{"formula": "YPt3B", "sg": "P21/m, No. 11", "xc": "DFT (r2SCAN)", "Y 4d electron count per atom (filled states)": 2.1, "yttrium 4d band centre (filled states only, Fermi level at zero) [eV]": -3.21, "Pt 5d electron count per atom (filled states)": 8.9, "platinum 5d band centre (filled states only, Fermi level at zero) [eV]": -3.63, "B 2p electron count per atom (filled states)": 2.4, "boron 2p band centre (filled states only, Fermi level at zero) [eV]": -5.33}
{"formula": "LaPdAuGe2", "sg": "P4/nmm, No. 129", "xc": "DFT (r2SCAN)", "unscreened free-carrier plasma energy ħω_p [eV]": 4.98, "lowest of the three principal unscreened plasma energies [eV]": 3.99, "lowest bulk plasmon energy [eV]": 12.85, "solar-weighted absorptance of an optically thick sample [%]": 42, "visible light transmittance of a 10 nm film [%]": 28, "width of the hyperbolic region [eV]": 0.00}
{"formula": "FrRbI2", "sg": "R-3m", "xc": "r2SCAN+rVV10", "electric field gradient V_zz at I [×10²¹ V/m²]": 0.055, "EFG asymmetry parameter η at the I site": 0.00, "size of the I NMR quadrupolar coupling C_Q [MHz]": 0.921, "I NQR frequency ν_NQR (highest line) [MHz]": 0.276}
{"formula": "LaPtZn", "sg": "P-62m, No. 189", "xc": "DFT (r2SCAN)", "⟨q_Bader⟩(La) [e]": 1.50, "⟨q_Bader⟩(Pt) [e]": -1.54, "⟨q_Bader⟩(Zn) [e]": 0.04}